formula  space group  functional  average volume per atom [Å³/atom]
SnInZn₂Ba  I4̄m2  r2SCAN+SOC  25
CaGeTe₂  R3̄m  r2SCAN  30
InCu₃  I4/mmm  HSEsol  14
ZnScBa  P4/mmm  r2SCAN  29